When hexagonal Hf2BBi (P6_3/mmc) is calculated with r²SCAN, with independent particles, the film's extinction coefficient k at 193 nm is 2.04, the film's refractive index n at 193 nm is 1.59 and the thickness for an optical density of 3 at 193 nm is 53 nm.

We ran r²SCAN with the gap of HSE06, with independent particles on SiSe2 (I-4) and found that its film's extinction coefficient k at 193 nm is 1.21 and its film's refractive index n at 193 nm is 2.20.

When HfIr6InB (P4/mmm) is calculated with r²SCAN, with independent particles, the film's extinction coefficient k at 193 nm is 2.05, the film's refractive index n at 193 nm is 1.93 and the thickness for an optical density of 3 at 193 nm is 52 nm.

When tetragonal Cu5ZnO8 (I-4m2) is calculated with r²SCAN+U with the gap of HSE06, with independent particles, the film's extinction coefficient k at 193 nm is 0.83 and the film's refractive index n at 193 nm is 1.06.

When rhombohedral HgSbAs (R3m) is calculated with r²SCAN+rVV10, with independent particles, the film's extinction coefficient k at 193 nm is 2.05 and the film's refractive index n at 193 nm is 0.85.

We ran r²SCAN with the gap of HSE06, with independent particles on LiCuFeSnS4 (Pc) and found that its film's extinction coefficient k at 193 nm is 1.18 and its film's refractive index n at 193 nm is 2.32.

We ran r²SCAN+rVV10 with the gap of HSE06, with independent particles on γ-Li3PS4 and found that its film's extinction coefficient k at 193 nm is 1.20 and its film's refractive index n at 193 nm is 2.52.

We ran r²SCAN, with independent particles on tetragonal TaSiAs (P4/nmm) and found that its film's extinction coefficient k at 193 nm is 3.49, its film's refractive index n at 193 nm is 2.09 and its thickness for an optical density of 3 at 193 nm is 29 nm.